tetragonal ordered Hg₀.₅Zn₀.₅Se in I4̄2d was studied in r2SCAN+rVV10, where its net spin moment equals 0.00 μB per atom.
Within HSE06, orthorhombic La₂BiTh₂SbO₂NH in Pmm2 is found to have a net spin moment of 0.00 μB per atom.
tetragonal CaRe₄Si₂ in P4₂/mnm was studied in r2SCAN, where its net spin moment equals 0.00 μB per atom.
ZrPd2Be3 in P6/mmm was studied in r2SCAN+rVV10, where its net spin moment equals 0.00 μB per atom.
Within r2SCAN+rVV10, Sm11Ni4In9 in Cmmm (remark: 4f moments left out) is found to have a net spin moment of 0.00 μB per atom.
Within r2SCAN+U, triclinic InV₃O₈ in P1 is found to have a net spin moment of 0.17 μB per atom.
monoclinic CuTa₃O₈ in C2/c was studied in r2SCANh, where its net spin moment equals 0.00 μB per atom.
Zn3AsP in I41/acd was studied in r2SCAN+rVV10, where its net spin moment equals 0.00 μB per atom.
Within r2SCAN, trigonal CoRhAl₆ in P31m is found to have a net spin moment of 0.00 μB per atom.
Within r2SCAN+rVV10, tetragonal ordered Mg₀.₇₅Zn₀.₂₅GeAs₂ in P4̄ is found to have a net spin moment of 0.00 μB per atom.
trigonal Ta₄C₃SCl in P3m1 was studied in r2SCAN (remark: the magnetic order is undecided), where its net spin moment equals 0.02 μB per atom.
tetragonal MgNiMnF₆ in P4₂nm was studied in r2SCAN+U (remark: the magnetic order is undecided), where its net spin moment equals 0.00 μB per atom.
orthorhombic Mg₃V₂O₈ in Cmce was studied in HSE06, where its net spin moment equals 0.00 μB per atom.
orthorhombic Ba₂IrB in Cmcm was studied in optB86b-vdW, where its net spin moment equals 0.00 μB per atom.
Within r2SCAN, Ca2Mg3In in R-3m is found to have a net spin moment of 0.00 μB per atom.
orthorhombic Cu₃Pt₆SiB₃S₁₄ in P222₁ was studied in PBEsol, where its net spin moment equals 0.00 μB per atom.
ZnGa4ON4 in R3m was studied in r2SCAN, where its net spin moment equals 0.00 μB per atom.
Pt6SbAsTe2 in P-6m2 was studied in r2SCAN+D4, where its net spin moment equals 0.00 μB per atom.
tetragonal ordered PbZr₀.₇₅Ti₀.₂₅O₃ in I4mm was studied in r2SCAN, where its net spin moment equals 0.00 μB per atom.
Within r2SCAN, cubic Sc₂FeCu in Fm3̄m is found to have a net spin moment of 0.00 μB per atom.
Within r2SCAN+rVV10, trigonal Au₂Sn in P3̄m1 is found to have a net spin moment of 0.00 μB per atom.
Within r2SCAN+rVV10, tetragonal Rb₂MgBr₄ in I4/mmm is found to have a net spin moment of 0.00 μB per atom.
tetragonal MgBe₂S₃ in P4̄m2 was studied in HSE06, where its net spin moment equals 0.00 μB per atom.
Within r2SCAN, orthorhombic Pd₆PH₂ in Pmma is found to have a net spin moment of 0.00 μB per atom.